Computed values

[HSEsol+SOC] Ag2 Ca1 Cu2 [I4/mmm, #139]: near-Fermi-level density of states (DOS, window half-width ≈ 0.2 eV) = 0.325 states/eV per atom
[DFT-HSE06] Ca2 Sc1 Se3 [Immm, #71]: near-Fermi-level density of states (DOS, window half-width ≈ 0.2 eV) = 0.315 states/eV per atom, Hill shear modulus = 41.31 GPa, isotropic Young's modulus in the Voigt–Reuss–Hill (VRH) scheme = 101.2 GPa, polycrystalline Poisson's ratio ν (Hill average) = 0.224, speed of sound (longitudinal, polycrystalline) = 5.245 km/s, transverse elastic wave velocity in the polycrystal = 3.126 km/s